Relaxed structures from a DFT study of an O vacancy near the interface of amorphous SiO2 on β-Ga2O3(-201)

They can include metastable forms and reference structures, such as a clean host or a free molecule. Learned potentials proposed many of the starting structures, and made any amorphous part.

A periodic cell (Ga60O155Si33, charge +2), relaxed in r2SCAN:
248
Lattice="10.5862 0 0 0.3246 10.5813 0 0 0 27.0751" pbc="T T T"
Ga 8.029 0.601 0.172
Ga 4.113 6.843 0.201
O 7.965 8.919 0.294
O 1.457 3.038 0.833
O 3.672 5.171 0.832
O 5.812 7.122 0.916
O 9.681 0.928 1.026
O 2.082 0.319 1.169
Ga 10.376 2.567 1.304
Ga 2.024 4.692 1.332
O 8.624 6.734 1.319
Ga 6.355 8.791 1.274
O 10.684 8.89 1.346
O 6.999 1.514 1.36
O 4.201 2.376 1.409
O 6.429 4.437 1.398
O 3.027 7.968 1.373
O 9.152 3.863 1.463
O 0.746 5.965 1.5
O 5.169 10.094 1.512
Ga 4.707 4.085 2.134
Ga 2.537 2.006 2.188
Ga 7.507 3.172 2.227
Ga 5.351 1.193 2.315
Ga 6.664 6.074 2.294
Ga 1.45 7.513 2.388
Ga 3.519 9.578 2.383
Ga 0.418 10.519 2.411
Ga 9.704 5.433 2.456
Ga 9.014 8.346 2.564
O 0.641 1.679 3.024
O 2.784 3.827 3.022
O 7.172 8.141 2.969
O 1.688 9.324 3.345
O 9.431 9.995 3.347
O 3.427 0.77 3.414
O 5.789 2.87 3.407
O 8.011 5.327 3.446
O 5.147 5.641 3.354
O 10.152 7.201 3.476
O 6.323 0.153 3.646
O 8.563 2.255 3.59
O 4.519 8.517 3.639
O 0.163 4.343 3.653
O 2.352 6.461 3.674
Ga 7.983 0.629 4.218
Ga 4.075 6.825 4.228
Ga 10.205 2.709 4.286
Ga 1.837 4.805 4.3
Ga 6.125 9.105 4.276
Ga 3.414 0.939 5.296
Ga 5.618 3.067 5.253
Ga 7.791 5.211 5.298
Ga 1.575 9.395 5.286
Ga 9.987 7.265 5.383
O 5.108 1.39 5.838
O 7.32 3.512 5.813
O 1.105 7.714 5.827
O 3.267 9.824 5.81
O 9.503 5.575 5.875
O 0.062 0.048 5.96
O 2.232 2.16 6
O 4.417 4.242 5.999
O 6.596 6.41 5.986
O 8.756 8.487 5.97
O 7.896 0.717 6.059
O 10.095 2.798 6.097
O 1.689 4.89 6.106
O 3.864 7 6.062
O 6.029 9.164 6.082
Ga 6.093 0.359 7.15
Ga 0.707 1.548 7.112
Ga 8.289 2.453 7.121
Ga 2.908 3.648 7.13
Ga 5.064 5.778 7.08
Ga 2.121 6.65 7.119
Ga 7.216 7.911 7.104
Ga 4.26 8.792 7.128
Ga 9.396 10.032 7.054
Ga 10.506 4.531 7.177
O 9.511 1.205 8.086
O 3.297 5.392 8.107
O 0.549 6.083 8.113
O 5.46 7.53 8.072
O 2.706 8.199 8.087
O 7.634 9.666 8.064
O 4.864 10.348 8.107
O 6.766 1.875 8.161
O 1.119 3.295 8.155
O 8.944 3.938 8.178
O 8.284 6.789 8.247
O 10.456 8.922 8.193
O 1.74 0.458 8.275
O 3.94 2.58 8.333
O 6.119 4.692 8.258
Ga 7.769 5.153 8.926
Ga 9.952 7.279 8.852
Ga 1.535 9.379 8.875
Ga 3.395 0.927 8.995
Ga 5.594 3.067 8.983
Ga 9.362 1.328 9.96
Ga 3.143 5.519 9.993
Ga 5.277 7.662 9.961
Ga 7.445 9.807 9.963
Ga 0.972 3.415 10.066
O 4.852 5.944 10.433
O 7.015 8.066 10.355
O 9.185 10.213 10.356
O 0.45 1.743 10.547
O 2.665 3.856 10.586
O 2.025 6.769 10.732
O 9.829 7.303 10.685
O 4.182 8.917 10.653
O 1.324 9.415 10.69
O 5.985 0.372 10.787
O 3.16 1.139 10.788
O 5.626 3.242 10.819
O 7.669 5.2 10.779
O 10.366 4.571 10.917
O 8.33 2.281 11.265
Ga 7.975 7.043 11.617
Ga 10.229 9.169 11.618
Ga 0.504 6.177 11.702
Ga 2.703 8.363 11.744
Ga 5.743 4.921 11.825
Ga 1.497 0.701 11.921
Ga 6.439 1.836 11.968
Ga 3.554 2.81 12.038
Ga 8.775 4.134 11.993
Ga 4.673 10.454 11.953
O 8.633 8.667 12.437
O 10.38 0.175 12.629
O 6.365 6.495 12.607
O 2.949 9.999 12.684
O 4.775 1.589 12.777
O 4.192 4.436 12.835
O 0.703 7.869 12.824
O 1.928 2.315 12.919
O 8.977 5.955 12.94
Ga 9.132 1.407 12.996
O 1.439 5.153 13.002
O 3.662 7.275 12.98
O 6.978 3.707 13.145
O 5.711 9.374 13.152
O 7.476 0.746 13.335
O 9.698 3.108 13.352
Ga 3.096 5.701 13.641
Ga 7.481 9.515 13.554
Ga 5.385 7.648 13.717
Ga 0.855 3.549 13.757
Si 8.417 6.578 14.426
Si 0.559 7.901 14.466
O 7.385 7.853 14.52
Si 6.969 3.881 14.813
O 0.849 9.403 14.942
O 9.779 7.234 15.039
O 1.667 6.872 15.05
O 7.788 5.259 15.153
O 4.827 7.27 15.396
O 7.631 2.559 15.487
O 5.472 3.988 15.455
O 0.736 4.211 15.454
O 9.24 0.432 15.607
O 3.136 5.179 15.659
Si 1.49 5.521 15.969
Si 0.469 10.47 16.095
O 1.129 1.175 16.268
Si 8.076 1.297 16.39
O 3.215 2.816 16.424
Si 4.178 4.106 16.402
Si 4.852 8.062 16.765
O 3.9 9.401 16.838
O 6.839 0.376 16.894
O 6.375 8.511 17.173
Si 2.089 2.032 17.289
O 0.897 5.974 17.372
O 0.483 9.597 17.442
O 8.858 1.795 17.7
O 4.53 4.589 17.909
O 4.237 7.151 17.974
Si 6.731 9.835 18.026
O 2.981 1.08 18.214
O 1.246 2.972 18.312
O 7.972 4.184 18.297
Si 3.789 10.141 18.29
Si 4.852 5.926 18.809
Si 10.734 6.294 18.78
O 9.11 6.433 18.784
O 5.338 10.178 18.839
Si 8.38 2.748 18.895
O 6.441 6.188 18.948
Si 0.98 9.234 18.942
O 2.57 9.459 19.143
O 7.971 9.611 19.061
Si 7.86 5.504 19.236
O 0.727 7.688 19.3
O 7.048 2.158 19.617
Si 0.572 3.461 19.715
O 0.54 5.075 19.747
O 9.66 2.866 19.864
O 10.551 10.123 19.86
O 4.199 5.873 20.286
Si 9.003 9.839 20.298
O 7.897 5.047 20.803
Si 6.958 1.554 21.125
O 1.318 3.035 21.058
O 8.161 0.487 21.204
O 9.085 8.559 21.305
O 5.551 0.796 21.385
O 3.351 10.242 21.725
O 3.552 2.316 21.949
Si 4.292 5.618 21.889
Si 4.124 0.838 22.133
O 7.261 2.769 22.149
Si 7.221 4.392 22.136
O 5.652 4.789 22.198
Si 2.337 3.319 22.263
O 2.962 4.796 22.31
O 0.9 8.724 22.501
Si 9.848 8.591 22.732
O 4.281 6.958 22.821
Si 2.138 9.772 22.756
O 1.091 0.58 23.132
O 8.102 4.903 23.423
O 9.341 7.275 23.554
O 9.324 9.9 23.56
O 4.368 0.7 23.738
O 1.578 3.043 23.697
O 6.631 6.921 23.701
Si 8.078 6.385 24.078
O 2.96 9.285 24.066
Si 5.136 7.32 24.17
Si 0.908 1.695 24.267
O 9.888 1.722 24.527
O 5.466 8.89 24.491
Si 4.33 9.992 24.609
Si 9.014 0.369 24.761
O 7.639 0.783 25.505
O 4.405 6.751 25.496
O 1.569 1.237 25.699
O 8.008 6.435 25.74
O 10.041 10.122 26.015
O 4.066 10.414 26.156
O 10.147 7.577 26.352
O 1.787 9.214 26.414
Si 2.217 0.072 26.605
Si 10.849 8.957 26.748
Si 8.625 7.364 26.873

A periodic cell (Ga60O155Si33), relaxed in r2SCAN:
248
Lattice="10.5862 0 0 0.3246 10.5813 0 0 0 27.0751" pbc="T T T"
Ga 7.927 0.658 0.291
Ga 3.971 6.764 0.336
O 5.669 7.238 0.928
O 7.927 9.488 0.87
O 9.641 1.042 1.033
O 1.411 3.164 1.037
O 3.383 5.187 1.013
O 2.072 0.414 1.14
O 0.327 5.989 1.124
O 8.617 6.842 1.099
Ga 6.256 8.898 1.234
O 6.862 1.697 1.343
Ga 10.319 2.697 1.316
O 2.856 8.017 1.318
O 10.71 8.947 1.267
O 4.097 2.447 1.405
O 6.23 4.568 1.441
O 9.008 3.933 1.467
O 5.018 10.158 1.487
Ga 7.34 3.292 2.221
Ga 4.467 4.166 2.197
Ga 1.282 7.468 2.217
Ga 5.245 1.258 2.275
Ga 2.453 2.174 2.28
Ga 6.477 6.19 2.329
Ga 8.847 8.48 2.26
Ga 3.372 9.661 2.344
Ga 10.583 0.01 2.405
Ga 9.544 5.475 2.516
O 7.061 8.061 2.987
O 0.564 1.699 3.108
O 10.026 7.268 3.318
O 1.595 9.401 3.316
O 3.346 0.802 3.406
O 5.727 2.918 3.411
O 7.869 5.368 3.439
O 5.002 5.726 3.424
O 9.374 9.993 3.353
O 2.965 3.61 3.476
O 6.23 0.16 3.606
O 8.446 2.313 3.596
O 10.651 4.392 3.623
O 2.146 6.481 3.569
O 4.361 8.59 3.624
Ga 7.898 0.649 4.145
Ga 1.786 4.772 4.179
Ga 3.855 6.91 4.158
Ga 6.023 9.099 4.206
Ga 10.098 2.748 4.256
Ga 3.336 0.999 5.244
Ga 5.523 3.116 5.214
Ga 9.902 7.336 5.217
Ga 1.496 9.459 5.209
Ga 7.706 5.251 5.285
O 5.02 1.444 5.842
O 7.222 3.569 5.835
O 9.421 5.663 5.828
O 0.995 7.786 5.779
O 3.163 9.896 5.826
O 10.582 0.086 5.974
O 7.817 0.749 6.024
O 1.611 4.936 6.044
O 6.525 6.44 6.009
O 3.748 7.046 6.022
O 8.693 8.513 5.96
O 5.944 9.191 6.039
O 2.169 2.173 6.058
O 10.018 2.852 6.082
O 4.379 4.274 6.064
Ga 4.985 5.82 7.046
Ga 2.028 6.692 7.038
Ga 9.332 10.06 6.988
Ga 6.025 0.393 7.091
Ga 0.64 1.584 7.088
Ga 8.218 2.492 7.08
Ga 2.833 3.694 7.084
Ga 10.446 4.586 7.098
Ga 7.147 7.95 7.054
Ga 4.173 8.835 7.076
O 5.372 7.571 8.045
O 7.559 9.697 8.038
O 9.437 1.249 8.066
O 1.042 3.348 8.139
O 8.884 3.989 8.145
O 3.212 5.443 8.081
O 0.482 6.122 8.085
O 2.626 8.227 8.064
O 4.805 10.375 8.096
O 6.705 1.901 8.156
O 10.365 8.983 8.207
O 1.648 0.512 8.31
O 6.033 4.753 8.296
O 8.194 6.844 8.261
O 3.857 2.64 8.354
Ga 9.882 7.315 8.798
Ga 1.465 9.41 8.837
Ga 7.708 5.185 8.894
Ga 3.331 0.966 8.951
Ga 5.531 3.1 8.95
Ga 9.309 1.352 9.917
Ga 3.084 5.543 9.94
Ga 5.225 7.688 9.914
Ga 7.391 9.83 9.917
Ga 0.918 3.439 10.023
O 4.777 5.987 10.447
O 6.952 8.098 10.371
O 9.119 10.252 10.374
O 0.379 1.78 10.562
O 2.601 3.894 10.589
O 1.994 6.785 10.744
O 9.788 7.326 10.656
O 4.151 8.931 10.662
O 1.285 9.437 10.673
O 5.954 0.373 10.811
O 3.123 1.157 10.768
O 5.571 3.256 10.816
O 7.617 5.213 10.772
O 10.315 4.587 10.906
O 8.285 2.295 11.257
Ga 7.937 7.053 11.59
Ga 10.19 9.182 11.584
Ga 0.455 6.191 11.669
Ga 2.668 8.374 11.73
Ga 5.695 4.948 11.783
Ga 1.465 0.703 11.879
Ga 4.646 10.454 11.941
Ga 6.403 1.851 11.969
Ga 3.528 2.808 11.986
Ga 8.737 4.145 11.98
O 8.616 8.66 12.434
O 10.359 0.166 12.633
O 6.341 6.484 12.62
O 2.916 10.01 12.671
O 4.74 1.593 12.772
O 4.172 4.429 12.834
O 0.688 7.867 12.815
Ga 9.108 1.413 12.93
O 1.913 2.307 12.899
O 8.959 5.966 12.919
O 1.394 5.155 12.977
O 3.634 7.3 13.007
O 6.987 3.68 13.176
O 5.677 9.376 13.181
O 7.464 0.751 13.348
O 9.676 3.109 13.337
Ga 7.458 9.519 13.53
Ga 3.058 5.699 13.572
Ga 0.837 3.538 13.717
Ga 5.367 7.639 13.73
Si 8.422 6.581 14.409
O 7.386 7.849 14.514
Si 0.576 7.87 14.453
Si 7.024 3.861 14.835
O 1.674 6.814 15.024
O 9.786 7.231 15.031
O 0.912 9.351 14.967
O 7.841 5.247 15.155
O 0.791 4.16 15.438
O 4.865 7.229 15.431
O 5.544 4.003 15.51
O 9.314 0.397 15.62
O 7.69 2.547 15.552
O 3.177 5.165 15.717
Si 1.536 5.469 15.963
Si 0.542 10.434 16.103
O 1.229 1.122 16.262
Si 8.179 1.274 16.425
O 3.331 2.769 16.392
Si 4.235 4.103 16.434
Si 4.93 8.003 16.805
O 3.961 9.328 16.886
O 6.956 0.35 16.971
O 6.458 8.473 17.165
Si 2.207 1.987 17.252
O 0.941 5.931 17.363
O 0.564 9.586 17.473
O 9.037 1.733 17.709
O 4.56 4.548 17.971
O 4.38 7.108 18.063
Si 6.826 9.77 18.051
O 3.101 1.05 18.192
O 1.391 2.968 18.258
O 8.291 4.132 18.311
Si 3.875 10.103 18.319
Si 0.258 6.261 18.795
O 9.228 6.448 18.834
Si 8.632 2.686 18.93
Si 4.981 5.86 18.881
O 6.588 6.038 18.909
O 5.428 10.114 18.859
Si 1.056 9.206 18.97
O 8.046 9.462 19.086
Si 8.031 5.433 19.242
O 2.639 9.474 19.184
O 0.879 7.642 19.299
O 7.263 2.146 19.613
Si 0.801 3.421 19.707
O 0.656 5.031 19.752
O 9.92 2.747 19.909
O 10.587 10.031 19.901
O 4.446 5.859 20.415
Si 9.049 9.7 20.351
O 8.07 4.954 20.793
O 1.738 3.033 20.941
Si 7.043 1.515 21.099
O 8.123 0.334 21.212
O 5.529 0.963 21.241
O 9.166 8.456 21.392
O 3.362 10.28 21.749
Si 4.571 5.533 22.024
O 7.498 2.657 22.148
Si 7.455 4.277 22.145
Si 4.237 0.755 22.202
O 5.878 4.604 22.22
Si 2.473 3.315 22.356
O 3.195 4.761 22.417
O 3.634 2.217 22.454
O 0.935 8.737 22.615
Si 9.876 8.556 22.862
Si 2.224 9.737 22.854
O 4.817 6.783 23.038
O 1.241 0.532 23.344
O 8.346 4.81 23.377
O 4.818 0.247 23.618
O 1.413 3.111 23.582
O 9.297 9.89 23.601
O 9.391 7.232 23.678
O 3.169 9.101 24
Si 0.89 1.761 24.312
Si 8.453 6.078 24.38
O 9.872 1.69 24.513
Si 5.381 7.04 24.578
O 6.928 6.532 24.66
Si 4.496 9.79 24.659
Si 8.954 0.371 24.823
O 5.569 8.633 24.92
O 7.612 0.848 25.563
O 4.322 6.483 25.639
O 1.609 1.506 25.758
O 9.108 5.592 25.815
O 9.943 10.095 26.043
O 4.077 10.572 26.02
O 10.539 7.573 26.205
O 1.8 9.463 26.262
Si 2.262 0.267 26.588
Si 0.332 9.037 26.691
Ga 2.06 4.484 26.761
Si 9.759 6.43 27.045

A periodic cell (Ga60O155Si33, charge +1, net moment 1 μB), relaxed in r2SCAN:
248
Lattice="10.5862 0 0 0.3246 10.5813 0 0 0 27.0751" pbc="T T T"
Ga 7.897 0.627 0.306
Ga 3.967 6.872 0.294
Ga 10.046 2.806 0.373
O 3.481 5.223 0.926
O 5.671 7.228 0.945
O 7.94 9.445 0.862
O 9.585 1.097 1.043
O 1.216 2.998 0.981
O 0.404 5.777 1.021
O 2.09 0.388 1.147
O 8.764 6.801 1.107
O 6.797 1.672 1.336
Ga 1.854 4.625 1.305
Ga 6.27 8.889 1.273
O 10.73 8.974 1.288
O 4.008 2.441 1.448
O 2.85 8.024 1.365
O 8.986 3.933 1.471
O 6.257 4.546 1.455
O 5.028 10.151 1.492
Ga 7.383 3.233 2.186
Ga 4.551 4.114 2.184
Ga 5.202 1.251 2.318
Ga 2.332 2.033 2.271
Ga 8.878 8.492 2.255
Ga 10.527 0.144 2.386
Ga 6.448 6.177 2.364
Ga 3.419 9.662 2.37
Ga 9.472 5.451 2.503
Ga 1.287 7.749 2.45
O 7.083 8.051 2.981
O 2.634 3.87 3.063
O 0.709 1.565 3.328
O 10.074 7.276 3.301
O 1.618 9.428 3.35
O 9.385 10.002 3.35
O 3.4 0.817 3.432
O 5.646 2.919 3.429
O 4.957 5.686 3.407
O 7.845 5.421 3.466
O 2.156 6.497 3.547
O 6.242 0.142 3.611
O 8.427 2.299 3.594
O 10.613 4.436 3.613
O 4.4 8.565 3.629
Ga 7.902 0.639 4.174
Ga 10.117 2.735 4.157
Ga 3.87 6.9 4.19
Ga 6.057 9.085 4.238
Ga 1.686 4.861 4.286
Ga 9.892 7.355 5.237
Ga 3.353 0.985 5.287
Ga 5.538 3.109 5.256
Ga 7.708 5.263 5.313
Ga 1.489 9.484 5.26
O 7.231 3.572 5.827
O 9.43 5.674 5.822
O 1.007 7.778 5.756
O 3.177 9.883 5.826
O 5.042 1.433 5.855
O 8.677 8.529 5.948
O 10.569 0.088 5.999
O 7.818 0.75 6.039
O 2.194 2.204 6.035
O 10.029 2.864 6.028
O 4.347 4.278 6.03
O 6.506 6.447 6.004
O 3.738 7.039 6.035
O 1.608 4.951 6.089
O 5.943 9.188 6.059
Ga 9.325 10.069 7.021
Ga 6.034 0.396 7.128
Ga 0.635 1.61 7.067
Ga 8.235 2.492 7.073
Ga 2.841 3.69 7.129
Ga 10.429 4.583 7.112
Ga 4.975 5.818 7.063
Ga 2.022 6.712 7.086
Ga 7.14 7.95 7.076
Ga 4.18 8.84 7.107
O 9.443 1.265 8.069
O 1.045 3.35 8.136
O 8.878 3.997 8.131
O 3.215 5.443 8.096
O 0.472 6.126 8.087
O 5.367 7.567 8.058
O 2.618 8.248 8.067
O 7.564 9.696 8.053
O 4.804 10.382 8.105
O 6.717 1.91 8.158
O 8.199 6.837 8.247
O 10.372 8.972 8.195
O 1.658 0.524 8.282
O 6.037 4.742 8.277
O 3.876 2.632 8.355
Ga 9.878 7.317 8.819
Ga 1.456 9.437 8.849
Ga 7.703 5.187 8.904
Ga 3.328 0.968 8.971
Ga 5.545 3.097 8.973
Ga 9.311 1.358 9.93
Ga 5.23 7.682 9.939
Ga 7.4 9.826 9.945
Ga 0.922 3.437 10.036
Ga 3.093 5.54 9.97
O 4.794 5.973 10.445
O 6.964 8.087 10.361
O 9.135 10.247 10.358
O 0.391 1.774 10.553
O 2.611 3.882 10.584
O 1.991 6.788 10.74
O 9.789 7.327 10.665
O 4.151 8.931 10.664
O 1.286 9.444 10.677
O 5.955 0.377 10.81
O 3.122 1.156 10.778
O 5.582 3.256 10.826
O 7.624 5.214 10.771
O 10.319 4.589 10.904
O 8.289 2.295 11.264
Ga 7.939 7.055 11.604
Ga 10.193 9.187 11.596
Ga 0.459 6.191 11.682
Ga 2.668 8.374 11.738
Ga 5.702 4.941 11.807
Ga 1.465 0.706 11.894
Ga 6.408 1.849 11.979
Ga 3.525 2.812 12.009
Ga 8.74 4.144 11.984
Ga 4.646 10.456 11.953
O 8.607 8.675 12.426
O 10.357 0.173 12.634
O 6.342 6.491 12.617
O 2.917 10.009 12.677
O 4.741 1.594 12.778
O 4.168 4.433 12.839
O 0.69 7.874 12.816
O 1.908 2.311 12.906
O 8.964 5.97 12.923
Ga 9.11 1.415 12.963
O 1.404 5.155 12.978
O 3.638 7.294 12.999
O 6.984 3.691 13.173
O 5.681 9.376 13.179
O 9.678 3.115 13.342
O 7.461 0.753 13.351
Ga 7.459 9.52 13.546
Ga 3.062 5.704 13.604
Ga 0.838 3.546 13.73
Ga 5.366 7.642 13.732
Si 8.428 6.583 14.418
Si 0.579 7.881 14.457
O 7.389 7.85 14.515
Si 7.021 3.866 14.837
O 1.677 6.822 15.023
O 9.791 7.238 15.033
O 0.916 9.363 14.964
O 7.842 5.25 15.157
O 0.779 4.174 15.446
O 4.858 7.229 15.427
O 7.686 2.548 15.541
O 5.539 4.007 15.504
O 9.316 0.409 15.601
O 3.173 5.167 15.699
Si 1.532 5.48 15.967
Si 0.54 10.444 16.102
O 1.225 1.131 16.273
Si 8.177 1.276 16.416
O 3.318 2.779 16.389
Si 4.23 4.105 16.428
Si 4.923 8.009 16.801
O 3.958 9.336 16.877
O 6.959 0.346 16.959
O 6.454 8.472 17.156
Si 2.205 1.994 17.263
O 0.951 5.945 17.369
O 0.549 9.588 17.466
O 9.038 1.738 17.695
O 4.549 4.556 17.963
Si 6.826 9.769 18.042
O 4.366 7.116 18.057
O 3.111 1.058 18.193
O 1.396 2.973 18.277
O 8.271 4.135 18.291
Si 3.875 10.109 18.312
Si 0.252 6.271 18.795
O 9.221 6.449 18.817
Si 8.623 2.692 18.913
Si 4.97 5.868 18.871
O 6.576 6.049 18.895
O 5.429 10.112 18.852
Si 1.051 9.215 18.963
O 8.047 9.461 19.076
Si 8.019 5.439 19.219
O 2.634 9.481 19.172
O 0.867 7.653 19.303
O 7.26 2.139 19.596
Si 0.784 3.433 19.715
O 0.648 5.043 19.754
O 9.902 2.762 19.9
O 10.587 10.044 19.897
Si 9.05 9.702 20.339
O 4.435 5.859 20.406
O 8.055 4.96 20.772
O 1.688 3.049 20.977
Si 7.044 1.513 21.082
O 8.116 0.327 21.21
O 5.528 0.969 21.224
O 9.178 8.453 21.378
O 3.38 10.273 21.737
Si 4.564 5.533 22.011
O 7.495 2.658 22.13
Si 7.443 4.276 22.116
Si 4.239 0.77 22.183
O 5.867 4.602 22.213
O 3.623 2.227 22.428
Si 2.463 3.326 22.366
O 3.186 4.773 22.427
O 0.951 8.734 22.614
Si 9.891 8.553 22.841
Si 2.239 9.74 22.835
O 4.82 6.787 23.025
O 1.255 0.543 23.309
O 8.335 4.818 23.349
O 4.818 0.288 23.612
O 1.438 3.121 23.633
O 9.304 9.874 23.593
O 9.401 7.237 23.678
O 3.179 9.128 24.004
Si 0.906 1.744 24.304
Si 8.444 6.083 24.343
O 9.888 1.653 24.516
Si 5.384 7.064 24.551
Si 4.519 9.812 24.641
O 6.924 6.527 24.672
Si 8.976 0.329 24.829
O 5.6 8.654 24.879
O 7.633 0.795 25.577
O 4.292 6.555 25.618
O 1.621 1.466 25.753
O 9.134 5.583 25.768
O 9.989 10.037 26.032
O 4.118 10.565 26.03
O 10.665 7.512 26.249
O 1.858 9.428 26.294
Si 2.299 0.25 26.583
Si 0.386 9.007 26.706
Si 9.821 6.364 26.996
